First-principles data

Calculations on the gas-phase ion-pair formation e⁻ + GeMe3(OSiH3) → GeMe2(OSiH3)⁺ + CH3⁻ + e⁻ with r2SCAN-D4//ωB97X-D3(BJ) (remark: not checked against measurements) yield a thermodynamic threshold (T = 0 K) of 9.87 eV. With rev-vdW-DF2, we obtain for an ordered monolayer of the alcohol C18H38O (R-OH → RO* + H*, R = octadecyl, H* on a surface anion) on clean α-Al2O3(0001) surface (3.41 molecules/nm², 2 per cell) (remark: this kind of calculation missed its lab check; such tilts were far too large) a mean polar angle of the tail axes w.r.t. the surface normal of 54 deg. Calculations on the (20-23)[1-210] symmetric tilt grain boundary in hcp Ti with DFT (r2SCAN) (remark: this method missed its lab check) yield a grain boundary energy (γgb) of 0.677 J m⁻² and a Vxs/A of 0.05 Å. Calculations on the gas-phase protolysis TiCpCl3 + HCOOH → Ti(HCOO)CpCl2 + HCl with transition-state theory with Eckart tunneling on PBE0-D3(BJ)//ωB97X-D3(BJ) (remark: the same calculation in ωB97M-V missed its lab check on rates) yield a log₁₀ of the second-order rate constant (cm³ molecule⁻¹ s⁻¹) in the infinite-pressure limit at 100 °C of -19.7, a log₁₀ of the second-order rate constant (cm³ molecule⁻¹ s⁻¹) in the infinite-pressure limit at 200 °C of -18.9, a log₁₀ of the second-order rate constant (cm³ molecule⁻¹ s⁻¹) in the infinite-pressure limit at 300 °C of -18.4 and a log₁₀ of the second-order rate constant (cm³ molecule⁻¹ s⁻¹) in the infinite-pressure limit at 400 °C of -17.9.